r2SCAN+rVV10 gives a surface Zn atom (bonded to 3 O, and to N of the adsorbate; 0.1 Å above the adsorbate-free surface's top heavy atom) beside the adsorbed product of the step SiH3* → SiH2* + H* (earlier: SiH3(NiPr2) dissociates at its bond to NiPr2) on bare wurtzite ZnO(10-10) (coverage 0.75 per nm²) (remark: the product may have lower forms) a shortest bond length Zn-O of 1.96 Å, a longest bond length Zn-O of 2.03 Å and a bond length Zn-N (to the adsorbate) of 2.04 Å.